formula, symmetry, system, method, smallest nearest-neighbour separation between lutetium atoms [Å], d_min(Lu–Al) [Å], smallest nearest-neighbour separation between aluminum atoms [Å]
Al2Lu, Fd-3m, "randomly placed Al vacancies, 5.9 per 100 lattice sites, or 9% of the Al sites", DFT (PBEsol), 3.20, 3.09, 2.62